| Formula | Space group | System | lab value | Functional | Remark | Result |
|---|---|---|---|---|---|---|
| Al₃Ag₄MgCa₂ | P4̄m2, no. 115 | - | - | PET-MAD-S 1.6 (machine-learned potential) | - | compression modulus 60 GPa |
| tetragonal calcium titanate | - | - | CaTiO3 (orthorhombic perovskite, Pnma): band gap = 3.46 eV | DFT-HSE06 | - | theoretical energy gap 3.82 eV |
| C6H10BrNO2 | P-1 | - | - | HSE06+D3 | - | theoretical energy gap 6.04 eV |
| Pt₆ZnMg | Fm3̄m, no. 225 | (111) in-plane biaxial strain of -2.4%, no out-of-plane cell relaxation | - | rVV10 | - | near-Fermi-level density of states (DOS, window half-width ≈ 0.2 eV) 0.897 states/eV per atom; strain-induced change in total energy 27.05 meV atom⁻¹; average in-plane stress (tensile positive) -12.41 GPa |
| NiSc₃ | Cmcm, no. 63 | -1.5% equibiaxial strain in (001) | - | BLYP | - | near-Fermi-level density of states (DOS, window half-width ≈ 0.2 eV) 1.411 states/eV per atom |
| YSc₂Se | R3m, no. 160 | - | - | rSCAN | doubtful: it includes the strain energy of another functional's geometry | formation energy from the elements -0.86 eV/atom |
| Al₂Ga₅Sb₇ | I4̄m2, no. 119 | uniaxial [001] strain of +2.4%, laterally clamped | - | DFT-HSE06 | - | theoretical lowest direct bandgap 0.898 eV; strain-induced change in total energy 4.291 meV atom⁻¹; tension-positive uniaxial stress 2.048 GPa |
| Ag₂CdC₂O₆ | P3̄, no. 147 | - | - | DFT-r2SCAN | doubtful: it includes the strain energy of another functional's geometry | formation energy from the elements -1.09 eV/atom |
| Ga₂AuTa | P4/mmm, no. 123 | - | - | DFT-HSE06 | - | volume 16.2 Å^3/atom |
| Ni₇Nb | P6̄m2, no. 187 | - | - | DFT-PBEsol | - | formation energy from the elements -0.12 eV/atom |
| HfAu₃NaTe₄ | P4̄3m, no. 215 | - | - | DFT-r2SCAN | - | volume 31.0 Å^3/atom |
| AlPO₂Se₂ | P1, no. 1 | - | - | DFT-PBEsol | - | hole effective mass m_h* harmonically averaged over directions 1.048 m0; modulus of rigidity (Hill average) 17.06 GPa; Hill Young's modulus E_H 41.20 GPa; Poisson's ratio ν_H in the Hill approximation 0.208; aggregate compressional wave velocity V_P 3.753 km s⁻¹ |
| V₂NbSi | Ama2, no. 40 | - | - | DFT-HSE06 | - | volume 13.9 Å^3/atom |
| Fe₅VS₈ | Pm, no. 6 | - | - | DFT-PBEsol | - | near-Fermi-level density of states (DOS, window half-width ≈ 0.4 eV) 0.737 states/eV per atom |
| Hg₃Zn₄Se₃Te₄ | R3m, no. 160 | - | - | DFT-r2SCAN | - | density 6.616 g/cc; ⟨d_NN⟩ 2.617 Å; length of lattice vector a 4.318 Å; unit-cell parameter c 75.11 Å; mean bond length between the Zn site and its 4 nearest neighbours 2.596 Å |
| β-zirconium monosilicide | - | uniaxial [001] strain of -3%, laterally clamped | - | r²SCAN+D3(BJ) | - | near-Fermi-level density of states (DOS, window half-width ≈ 0.2 eV) 0.240 states/eV per atom; avg. Fermi velocity v_F 5.563 10⁵ m/s; strain-induced change in total energy 14.37 meV atom⁻¹; tension-positive uniaxial stress -9.175 GPa |